DFT results

HSE06 hybrid DFT predicts that Li$_2$ZrSiO$_5$ (P4/nmm) has a calculated band-gap energy of 6.52 eV. HSE06 hybrid DFT gives AgBiTe2 (R-3m) a calculated band-gap energy of 0.37 eV. In experiments on AgBiTe2 (rocksalt (B1), Fm-3m), the band gap is 0.3 eV.